Calculated properties

PBEsol+U gives F6 Fe1 Hf1 in Immm, #71 (remark: without LO-TO splitting) a top zone-centre optical mode of 654 cm⁻¹.